Calculated properties

At the PBEsol+D3(BJ) level, rhombohedral SrCa2P2O8 [R-3m, #166] (+3.6% uniaxial strain along [0001]) (remark: doubtful) shows a direction-averaged hole mass mh (harmonic mean) of 1.742 m0.